Calculated properties

Crystal, Symmetry, Case, Functional, Result
YScPd, P-62m, "(10-10) surface, 18.3 Å film", PET-OMAD-S (machine-learned potential), surface energy per unit area 1.18 J/m^2
trirutile-type Ta2MgO6, -, "Ru_Ta center, 1-in-8 replacement", PET-OMat-S (machine-learned potential), substitution energy E_sub 7.39 eV